Computed values

## bilayer of GaSe-type Ga2SSe (S-Ga-Ga-Se from the bottom) sliding from AbbA BaaB to AbbA CbbC stacking, sites labeled bottom to top, uppercase for anions and lowercase for cations
r2SCAN+rVV10 results
remark: not checked against measurements; the shear stress is rough
peak interlayer shear stress (out of AbbA BaaB stacking): 251 MPa

## the reactant complex of the gas-phase protolysis RuF5 + CH3OH → Ru(CH3O)F4 + HF, quartet
PW6B95-D3(BJ)//ωB97X-D3(BJ) results
remark: not checked against measurements
enthalpy change from the free reactants at 298 K: -157.5 kJ/mol

## dissociation of adsorbed CH3CH2CH3 into CH3CH2CH2* and H* on Si-terminated Mo5Si3(110)
harmonic transition-state theory on RPBE//rev-vdW-DF2 results
log10 of the reverse rate constant in s⁻¹ at 300 °C, per site at unit coverages: 2.2
log10 of the probability of reaction per surface impingement from the gas at 300 °C: -16.5

## dangling bond on a Si atom bonded to three N, with Br added, near the interface of Si3N4 on the polar orientations of GaN, interface 2 between GaN (N face, (000-1)) and amorphous Si3N4, 1.0 Å into the Si3N4
HSE06 hybrid DFT results
remark: one site in one model; the site was built around H, so may be tight; a lower structure may be missing; the defect moves or rebonds away from this site; not checked against measurements
E_bind of Br (isolated-atom reference, positive = stable against loss of the atom), same charge +1 with and without the atom: 1.24 eV
E_bind of Br (isolated-atom reference, positive = stable against loss of the atom), same charge 0 with and without the atom: 2.57 eV
Br removal energy referenced to the free atom at E_F = (E_c + E_v)/2 of GaN (positive if bound): 1.24 eV
BE w.r.t. free Br atom (positive = bound, E_F at GaN CB edge): 2.57 eV

## bixbyite In2O3 (Ia-3), Se atom occupying an O lattice site (Se_{O}), spin-polarized, total moment 1 μB at charge state +3 and 0 μB at charge state +2, not the lowest-energy structure but a metastable one at charge state +2
DD-r2SCAN + one-dimensional multiphonon theory with HSE06 coupling results
remark: it has rearranged away from the named sites; one charge is never the lowest (negative U); from an extrapolated curve; other routes probably dominate; such values missed their lab check badly, and real capture can be far faster
direct nonradiative multiphonon electron capture cross section at T = 300 K, initial charge state +3: 1.5e-15 cm²

## fluorinated α-Al2O3(0001) with 10.2×10¹⁴ F/cm², reaction Al* + 3 F* + 3 H(Me2amd)(g) → Al vacancy + Al(Me2amd)3(g) + 3 HF(g) (Me2amd = N,N'-dimethylacetamidinate) at a top Al atom (originally bonded to 3 F and 3 O), with surface reconstruction, 1.37 nm² surface cell
r2SCAN+rVV10 results
remark: this method missed its lab check on which materials etch; the surface has many rebuilt forms, and lower ones may exist
overall reaction energy, normalised to the number of atoms removed: 5.74 eV

## aqueous oxidation of the Ge-Ge bond of Ge(OGeH3)2(GeH3)-GeH3 (a cluster model of germanium under its native oxide) by HO2⁻, extra explicit H2O: 3, etchant: 1 mol/L, reaction type: multistep oxidation
LC-ωPBE-D3(BJ)/SMD//B3LYP-D4 results
remark: this method missed its lab check; the change with temperature is unreliable; ωB97M-V's barriers for Ge and SiGe are far above those from measured etch rates
per-bond log10 TST rate (rate in s⁻¹) for 1 M etchant at T = 80 °C: -3.6

## Ge-Ge bond cleavage in GeH2(GeH3)-GeH3 (a cluster model of germanium) by OH⁻ in aqueous solution, 4 more waters included explicitly, 1 mol dm⁻³ etchant, proceeds directly with no adduct
ωB97M-V/SMD//B3LYP-D4 results
remark: this method missed its lab check; ωB97M-V's barriers for Ge and SiGe are far above those from measured etch rates
largest free energy barrier at 25 °C measured from the reactants or any preceding minimum: 109.4 kJ/mol
per-bond log10 TST rate (rate in s⁻¹) for 1 M etchant at T = 25 °C: -6.4
log10 of the bimolecular Eyring rate constant per bond (L mol⁻¹ s⁻¹, 25 °C, dilute limit): -6.4

## rearranged form of amorphous HfO2 with F, then modified (added HF: 0.8 per nm²), recoil ejection of H from the surface, kick along the outward normal to the H atom, which has 1 H-O bond to the surface and lies 2.64 Å below the highest atom, 1.19 nm² cell at 0 K
r2SCAN molecular dynamics results
remark: not checked against measurements; a learned potential made the glass
estimated outward translational energy of the desorbed H atom after a recoil of 7.959 eV: 0.16 eV

## tetragonal SrTiO3 (I4/mcm), vanadium atom occupying a Ti lattice site, charge -1, spin 1, about C1 symmetry, nucleus: O with 1 Ti at 1.84 Å, 1 V at 2.03 Å and 2 Sr at 2.67 to 2.69 Å, 2.03 Å from the atom with the most spin
PBEsol on HSE06 geometries results
remark: some of the distortion may be the host's own
¹⁷O isotropic hyperfine coupling constant: 3.96 MHz
axial component of the ¹⁷O hyperfine tensor, (A∥ − A_iso)/2: 0.33 MHz
quadrupolar coupling constant χ of oxygen-17: -0.91 MHz
local spin population from Voronoi analysis: 0.019 electrons

## 4H-SiC, antisite C on the Si sublattice neighboring a Cl atom occupying a C lattice site (C_{Si}–Cl_{C}), at the h site of C and the k site of Si, spin moment 1 μB in charge state 0 and 0 μB in charge state -1
HSE06 + one-dimensional multiphonon theory results
remark: the same atoms are lower as another defect; depends on the cell's size; such values missed their lab check badly, and real capture can be far faster
direct nonradiative multiphonon electron capture cross section at T = 300 K, initial charge state 0: 1.2e-14 cm²
direct nonradiative multiphonon electron capture cross section at T = 150 K, initial charge state 0: 1.8e-14 cm²
direct nonradiative multiphonon electron capture cross section at T = 450 K, initial charge state 0: 9.9e-15 cm²
direct multiphonon rate coefficient for electron capture at T = 300 K into the defect with initial charge q = 0: 2.4e-07 cm³/s
E_σ for electron capture near 300 K, initial charge state q = 0: -0.01 eV

## Ni at the Σ9 (114)[1-10] symmetric tilt boundary in face-centred cubic Rh, areal solute density 0.82 atoms/nm²
RPBE results
remark: the same calculation in r2SCAN missed its lab check
energy change on moving the solute from its most stable bulk Rh site to the most stable segregation site (negative if bound): -0.21 eV

## the reaction SiF2I2* → SiFI2* + F* on Si-terminated HfSi(210) (axes b < c < a)
r2SCAN+rVV10//rev-vdW-DF2 results
remark: the same calculation in rev-vdW-DF2 missed its lab check; it probably has a faster way to split
E_a,app (from the gas-phase reactant): -0.98 eV

## perovskite SrZrO3 with 1 V_Zr + 2 V_O per 8 f.u., most favorable arrangement found, cell and ions relaxed, space group P1, pseudo-cubic axes with a ≤ b ≤ c, monodomain fixed-strain response at 0 K
r2SCAN+rVV10 with PBEsol's Born charges and ε∞ results
remark: this method missed its lab check; the perovskite cell is partly reconstructed
mean static relative permittivity: 20.8
static ε_r (E ∥ a): 17.3
static κ along the b axis: 21.7
static ε_r along c: 23.3

## Al7BN8 (Cm), interstitial Au atom (Au_{i}), alloy with ordered site occupancies
DD-RSH-CAM results
remark: a lower state may be missing; spin-orbit coupling matters here, and is left out; less sure for a partly filled d or f shell; a charge may not be stable; the carriers may be the host's own; this method missed its lab check
(-2/-3) level relative to the valence band maximum: 5.17 eV
(-2/-3) level's depth below the conduction band minimum: 0.72 eV

## pristine Ni(111), ordered monolayer of the carboxylic acid C11H5F17O2 (R-COOH → RCOO* + ½ H2, R = 1H,1H,2H,2H-perfluorodecyl), surface density 2.4 molecules per nm², 1 in each cell
optB88-vdW on rev-vdW-DF2 geometries results
remark: not checked against measurements
reaction energy per molecule relative to the uncoated surface and gas-phase molecules (negative = favorable): -2.03 eV

## W (Im-3m), ordered alloy with lanthanum at a site fraction x = 1/16 on the tungsten sublattice, W15La (Pm-3m), neutral cell, [100] uniaxial tension with lateral and shear stresses relaxed
r2SCAN meta-GGA results
transverse strain ε_⊥ orthogonal to [010] and the load under an applied tensile strain of 15%: -4.2 %

## CoSi2 (Fm-3m), atomic site-swapping disorder, LRO parameter S = 0.50 (S = 1 ordered, S = 0 random), ferromagnetic starting moments, static lattice, direction-averaged, two-current model with spin channels in parallel
LDA + Kubo-Greenwood on PBEsol geometries results
remark: not checked against measurements; spin mixing could raise it; the lattice partly rebuilt itself on relaxing; a cell changed shape, which a film might not allow; not fully relaxed
residual electrical resistivity: 185 uOhm cm

## sinoite (Si2N2O), Sc atom occupying a Si lattice site (Sc_{Si}), most stable geometry for each charge state
HSE06 hybrid DFT results
remark: not checked against measurements
(0/-1) level relative to the valence band maximum: 0.83 eV
pressure derivative of the (0/-1) level position above the valence-band maximum: 15 meV/GPa
pressure coefficient of E_C − ε(0/-1): 43 meV/GPa

## amorphous In-Ga-Zn oxide (In:Ga:Zn = 10:1:1), O atom (bonded to 4 In; 2.99 Å from the defect) at an O vacancy (charge 0; the missing O was bonded to 4 In; nearest metals In at 1.8 Å, In at 2.0 Å, In at 2.4 Å, In at 2.7 Å and In at 3.9 Å)
LAK on r2SCAN geometries results
remark: such values missed their lab check; a learned potential made the glass
¹⁷O quadrupole coupling C_Q (eQV_zz/h): 1.57 MHz

## non-crystalline In–Ga–Zn oxide with [In]:[Ga]:[Zn] = 2:3:1, O atom (neighbours Ga at 1.92 Å (which has 4 O), Ga at 1.97 Å (5 O), Ga at 1.98 Å (4 O), In at 2.43 Å (6 O)), defect-free quenched configuration #6, spectral broadening 1 eV, measured ZnO peak used as the energy calibration standard
LAK with a full core hole on r2SCAN geometries results
remark: not checked against measurements; a learned potential made the glass
O K-edge absorption intensity at the top of peak 1 of 2 (as a cross section): 1.43 Mb
O K-edge XANES peak height (absolute cross section, 2nd of 2 peaks): 0.90 Mb

## bulk Fe (Im-3m), etch reaction Fe(s) + 2 Hhfac(g) → Fe(hfac)2(g) + H2(g)
rev-vdW-DF2//r2SCAN+rVV10 results
remark: only r2SCAN+rVV10 has a lab check's verdict
overall reaction energy, normalised to the number of atoms removed: 0.22 eV

## substitutional Al on the Ru site at the RuAl(110)/Ti(0001) coincidence interface, substituting on the most compressed Ru site, one antisite atom per 1.26 nm², matched at 10:18 surface cells, rotated by 5.3°, Ti strained by -2.2% and -4.2%
r2SCAN meta-GGA results
remark: not checked against measurements; an idealized interface, with no sites tried inside the Ti; a lower structure may exist; a lower, rearranged form isn't counted
energy of the segregated solute minus that of the solute on a substitutional site in bulk RuAl: 0.32 eV

## gas-phase ligand exchange between SiH2(OCH3)2 and BH3 to form SiH3OCH3 and BH2OCH3
ωB97X-D3(BJ) results
ΔS_rxn at 298 K and 1 bar: 17.2 J/(mol K)
zero-point energy correction to the reaction enthalpy: 5.8 kJ/mol

## tetragonal rutile SnO2, Ta atom occupying a Sn lattice site neighboring a Zn atom occupying a Sn lattice site (Ta_{Sn}–Zn_{Sn}), charge +1, spin 1, about C1 symmetry, nucleus: Zn with 4 O at 1.94 to 2.22 Å, part of the defect, 2.31 Å from the atom with the most spin
r2SCAN on HSE06 geometries results
remark: the isotropic part lacks core polarization
⁶⁷Zn Fermi contact parameter a: -8.69 MHz
axial hyperfine parameter b(⁶⁷Zn) (where A∥ = a + 2b): 0.80 MHz

## C (Fd-3m), Y at a substitutional site (Y_{C}), charge +2, spin 3/2, about C3v symmetry, nucleus: C with 4 C at 1.52 to 1.54 Å, 3.57 Å from the atom with the most spin, mean of 6 alike
HSE06 hybrid DFT results
remark: the ground state is unsure
isotropic HFCC for ¹³C: 4.87 MHz
axial component b of the carbon-13 hyperfine tensor (A∥ = a + 2b): 0.85 MHz
local spin population from Voronoi analysis: 0.018 electrons
local s-channel spin population (PAW-sphere projection): 0.002 electrons
p-projected spin magnetization within the atom's PAW sphere: 0.011 electrons

## AlP (F-43m) with Si on 6.25% of the Al sites (1.5×10²¹ cm⁻³), periodic array of neutral dopants, at the undoped r2SCAN lattice, no spin-orbit coupling
TASK on r2SCAN geometries results
remark: the same calculation in HSE06 missed its lab check
optical effective mass of the undoped host in the rigid-band approximation at the same electron concentration: 0.439 m_0
unscreened Drude plasma frequency of the pure host with equivalent rigid-band electron doping: 2.19 eV

## amorphous GaZnO_x (Ga/Zn = 1/1), O atom (neighbours Ga at 1.81 Å (which has 4 O), Zn at 1.87 Å (3 O), Zn at 1.93 Å (4 O); 3.08 Å from the defect) at an O vacancy (charge +2; the missing O was bonded to 3 Ga; nearest metals Ga at 1.8 Å, Ga at 2.2 Å, Ga at 2.5 Å, Zn at 2.9 Å and Zn at 3.8 Å), broadened by 1 eV, energy scale aligned to the experimental peak of ZnO
r2SCAN with a full core hole results
remark: not checked against measurements; a learned potential made the glass; includes a lasting rearrangement of the glass
O K-edge absorption intensity at the top of peak 1 of 3 (as a cross section): 0.99 Mb
O K-edge XANES peak height (absolute cross section, 2nd of 3 peaks): 1.05 Mb
O K-edge absorption cross section at the 3rd of 3 peaks: 0.50 Mb

## CH3CH(CH3)OH* → CH3CH(CH3)O* + H* step on the (0001) facet of Ru precovered with 1.3 DMPD per nm², 1.59 nm² cell, dmpd: 2,4-dimethylpentadienyl
r2SCAN+rVV10//rev-vdW-DF2 results
remark: the same calculation in rev-vdW-DF2 missed its lab check on clean surfaces' barriers; any barrier to entering the layer is left out
E_a,app (from the gas-phase reactant): -0.33 eV

## gas-phase ion-pair formation e⁻ + SbH2(NMe2) → SbH2⁻ + NMe2⁺ (rearranged) + e⁻
PBE0-D3(BJ)//ωB97X-D3(BJ) results
remark: not checked against measurements
thermodynamic threshold energy at 0 K: 6.52 eV

## Al-terminated γ-TiAl(110) slab with S in a subsurface interstitial position, indices of the four-atom cell, 1.5 S atoms/nm², most stable site up to 2.15 Å deep
rev-vdW-DF2 results
remark: metastable, as a structure with a displaced host atom lies lower
greatest distance moved by a host atom: 0.58 angstrom
E_strain(host): 1.86 eV

## gas-phase formation of Nb(NH2NH)(CH3)2Cl2 and CH4 from Nb(CH3)3Cl2 and N2H4 by protonolysis
transition-state theory with Eckart tunneling on PBE0-D3(BJ)//ωB97X-D3(BJ) results
remark: the same calculation in ωB97M-V missed its lab check on rates
log₁₀ of the second-order rate constant (cm³ molecule⁻¹ s⁻¹) in the infinite-pressure limit at 100 °C: -17.0
log₁₀ of the second-order rate constant (cm³ molecule⁻¹ s⁻¹) in the infinite-pressure limit at 200 °C: -16.7
log₁₀ of the second-order rate constant (cm³ molecule⁻¹ s⁻¹) in the infinite-pressure limit at 300 °C: -16.5
log₁₀ of the second-order rate constant (cm³ molecule⁻¹ s⁻¹) in the infinite-pressure limit at 400 °C: -16.3